DFT results

When a Pd-for-Ga substitution in cubic GaP (charge 0, spin 3/2, about Td symmetry, nucleus: Ga with 4 P at 2.36 to 2.37 Å, 3.84 Å from the atom with the most spin, mean of 12 alike) is calculated with DFT-HSE06 (remark: the ground state is unsure; the isotropic part lacks core polarization), the isotropic hyperfine parameter a(⁶⁹Ga) is 5.03 MHz and the ⁶⁹Ga anisotropic hyperfine parameter b (A∥ = a + 2b) is 1.79 MHz. When the Li-As pair (Li_Ga–As_N) in wurtzite GaN (charge +1, spin 1/2, about C1 symmetry, nucleus: Ga with 3 N at 1.91 to 1.94 Å and 1 As at 2.46 Å, 2.46 Å from the atom with the most spin) is calculated with PBEsol on HSE06 geometries (remark: a lower, rearranged state exists; the isotropic part lacks core polarization), the isotropic hyperfine parameter a(⁶⁹Ga) is 50.0 MHz and the ⁶⁹Ga anisotropic hyperfine parameter b (A∥ = a + 2b) is 14.5 MHz. When the Ge-Fe pair (Ge_Ga–Fe_Ga) in beta-Ga2O3 (C2/m, No. 12) (charge 0, spin 2, on the Ga site with 4 O at a mean 1.84 Å and the Ga site with 6 O at a mean 2.00 Å, about C1 symmetry, nucleus: Ga with 4 O at 1.81 to 1.86 Å, 3.36 Å from the atom with the most spin) is calculated with DD-PBE0 on HSE06 geometries (remark: the isotropic part lacks core polarization), the isotropic hyperfine parameter a(⁶⁹Ga) is 9.22 MHz and the ⁶⁹Ga anisotropic hyperfine parameter b (A∥ = a + 2b) is 0.63 MHz. When As on Ga's site next to Ga on As's site in zinc-blende GaAs (F-43m) (charge +1, spin 1/2, about Cs symmetry, nucleus: Ga with 3 Ga at 2.39 to 2.49 Å and 1 As at 2.52 Å, part of the defect and with the most spin) is calculated with PBEsol on HSE06 geometries (remark: probably depends on the cell's size; sensitive to the k-mesh; the isotropic part lacks core polarization), the isotropic hyperfine parameter a(⁶⁹Ga) is -15.9 MHz and the ⁶⁹Ga anisotropic hyperfine parameter b (A∥ = a + 2b) is 55.4 MHz. We ran r2SCAN on HSE06 geometries on the Li-Li pair (Li_Zn–Li_Zn) in Ga1 In1 O4 Zn1 (P2/m, No. 10) (Ga and Zn ordered in rows, charge -1, spin 1/2, about Cs symmetry, nucleus: Ga with 5 O at 1.88 to 2.12 Å, 1.89 Å from the atom with the most spin) (remark: the isotropic part lacks core polarization; in a test radical the isotropic part was over 25% off the all-electron value) and found that its isotropic hyperfine parameter a(⁶⁹Ga) is -103 MHz and its ⁶⁹Ga anisotropic hyperfine parameter b (A∥ = a + 2b) is -1.26 MHz.